Calculated properties

## Si(110), H-capped at every top Si atom, with Cl in place of 2.4 H per nm², removal of one surface atom as SiCl(g), 1.25 nm² cell
RPBE//r2SCAN+rVV10 results
remark: not checked against measurements; an upper bound
ΔE_removal at the most favorable site found, with any ligands drawn from the surface: 4.49 eV